Simulation summary

Mg2SnGeO4 [Pm] by PBE+D3(BJ) (remark: doubtful: the cell and its end members may not have kept one structure) → E_mix (ref. MgSnO2 and MgGeO2, both P21/m) 16.67 meV atom⁻¹